Calculated properties

monoclinic HfO₂ (P2₁/c), Sn_Hf–Al_Hf center, charge 0, spin 1/2, about C1 symmetry, nucleus: Hf with 7 O at 2.03 to 2.28 Å, 2.28 Å from the atom with the most spin by r2SCAN on HSE06 geometries (remark: a lower, rearranged state exists; the isotropic part lacks core polarization) => isotropic component of the ¹⁷⁷Hf hyperfine tensor -15.5 MHz, axial part (A∥ − A_iso)/2 of the ¹⁷⁷Hf hyperfine tensor -0.76 MHz